Ga on Hf's site next to W on Hf's site in HfZrO4 (Pc) (polar orthorhombic phase, Hf and Zr in alternate (001) planes, charge -1, spin 1, about C1 symmetry, nucleus: O with 1 Ga at 2.07 Å, 1 W at 2.17 Å and 2 Zr at 2.17 to 2.31 Å, 2.17 Å from the atom with the most spin) was studied in r2SCAN on HSE06 geometries, where its ¹⁷O NQCC equals -1.92 MHz and its spin-up minus spin-down electron count in the atom's Voronoi cell equals 0.045 electrons.
Ag on Zn's site next to N on O's site in wurtzite ZnO (P63mc) (charge -1, spin 1/2, about C3v symmetry, nucleus: O with 4 Zn at 1.95 to 1.99 Å, 3.29 Å from the atom with the most spin, mean of 6 alike) was studied in r2SCAN on HSE06 geometries, where its ¹⁷O NQCC equals -0.34 MHz and its spin-up minus spin-down electron count in the atom's Voronoi cell equals -0.001 electrons.
Within r2SCAN on HSE06 geometries, the F-La pair (F_O–La_Al) in corundum (Al2O3) (charge 0, spin 1/2, about C1 symmetry, nucleus: O with 4 Al at 1.86 to 2.07 Å, 2.03 Å from the atom with the most spin) (remark: this charge is never the stable one) is found to have a ¹⁷O NQCC of 2.62 MHz and a spin-up minus spin-down electron count in the atom's Voronoi cell of 0.073 electrons.
The N-Y pair (N_O–Y_Ti) in anatase TiO2 (I4_1/amd) (charge +1, spin 1/2, about Cs symmetry, nucleus: O with 3 Ti at 1.91 to 1.99 Å, 2.7 Å from the atom with the most spin, mean of 2 alike) was studied in hybrid DFT (HSE06) (remark: the sign means little, as η is near 1), where its ¹⁷O NQCC equals -1.01 MHz and its asymmetry of the EFG tensor equals 0.98.